## monolayer h-BN, etch step ClF3(g) → ClF2 (near the surface, with no covalent bond to it) + F (on 1 B), where the ClF2 is held as an anion (ClF3 breaking its Cl-F bond), 1.35 nm² cell
r2SCAN+rVV10 results
remark: charges from the smooth valence density
Bader charge of the reacting B atom at the transition state: 2.31 e
Bader charge of the reacting N atom at the transition state: -2.26 e
Bader charge of the reacting Cl atom at the transition state: 0.84 e
Bader charge of the reacting F atom at the transition state: -0.52 e